Compound	Symmetry	System	Method	Largest displacement of a host atom [Å]
W₃GeSi₅	Fmm2	neutral O interstitial defect, 27-atom cell	r2SCAN meta-GGA	0.276
ordered W₀.₅Mo₀.₅S₀.₂₅Se₁.₇₅	Cm	neutral Li interstitial defect, 24-atom cell	PBE+D3(BJ)	0.107
Sn₂GeSi₉	P31m	neutral Cu interstitial defect, 36-atom cell	r2SCAN meta-GGA	0.041
chalcopyrite BeSiN2	I-42d	neutral H interstitial, 32-atom cell	r2SCAN meta-GGA	0.622